First-principles data

Sr2ZnGa3 [Pmm2]
functional: r2SCAN
heat of formation: -0.50 eV per atom

HfAgIn [P63/mmc]
functional: WC
remark: doubtful: it includes the strain energy of another functional's geometry
heat of formation: -0.14 eV per atom

ZnZr6Sn [P-6m2]
functional: LDA
electronic DOS in a window of about ±0.2 eV centered on the Fermi energy: 0.862 states/eV per atom

Cu2Ga2SeS3 [C2]
functional: HSEsol
volume per atom: 19.0 Å3/atom